Computed values

Within PBEsol on HSE06 geometries, Ga_In in c-In₂O₃ (charge +1, spin 1/2, on the In site with 6 O at a mean 2.18 Å, about C1 symmetry, nucleus: In with 6 O at 2.11 to 2.34 Å, 2.34 Å from the atom with the most spin) (remark: the isotropic part lacks core polarization) is found to have an isotropic ¹¹⁵In hyperfine coupling a of -40.7 MHz and an axial ¹¹⁵In hyperfine coupling b (A∥ = a + 2b) of -1.67 MHz.

The (Zn_Ga–Zn_Ga) defect complex in monoclinic ZnGaInO₄ (space group #10) (Ga and Zn ordered in rows, charge 0, spin 1, about C2h symmetry, nucleus: In with 6 O at 2.16 to 2.21 Å, 3.27 Å from the atom with the most spin, mean of 2 alike) was studied in HSE06 hybrid DFT (remark: the isotropic part lacks core polarization), where its isotropic ¹¹⁵In hyperfine coupling a equals -8.07 MHz and its axial ¹¹⁵In hyperfine coupling b (A∥ = a + 2b) equals -0.05 MHz.